Cs3RbTe2 (space group P-4m2) (+0.75% biaxial strain in the (001) plane) was studied in PET-OMat-S (machine-learned potential), where its E_strain equals 0.401 meV per atom and its average in-plane stress (σxx + σyy)/2 (tensile > 0) equals 0.143 GPa.
Within PET-OMat-S+D3(BJ) (machine-learned potential), magnesium metasilicate post-perovskite ([010] axis strained uniaxially by +1%) is found to have an E_strain of 1.010 meV per atom and a uniaxial stress σ (positive in tension) of 3.905 GPa.